Computed values

Zr4PtCu in I422 was studied in r²SCAN, where its heat of formation equals -0.5 eV atom⁻¹.
monoclinic SnCd₇Cu₁₆Si₈Se₂₄S₈ in Cm was studied in r²SCANh, where its heat of formation equals -0.5 eV atom⁻¹.
rhombohedral AlAu₃Sc₄ in R3̄m was studied in r²SCAN+rVV10, where its heat of formation equals -0.8 eV atom⁻¹.
orthorhombic SnBaO₂ in Pbcm was studied in r²SCANh, where its heat of formation equals -2.2 eV atom⁻¹.
Within r²SCAN, cubic Hf₂₇N₂₆ in Fm3̄m (treated as non-magnetic) is found to have a heat of formation of -1.9 eV atom⁻¹.
triclinic Mo₃Zn₂Ag₂O₁₂ in P1 was studied in r²SCAN+U, where its heat of formation equals -1.6 eV atom⁻¹.
Ti3AlO in Pm-3m was studied in r²SCAN, where its heat of formation equals -1.3 eV atom⁻¹.
hexagonal InAuPr in P6̄2m was studied in r²SCAN, where its heat of formation equals -0.8 eV atom⁻¹.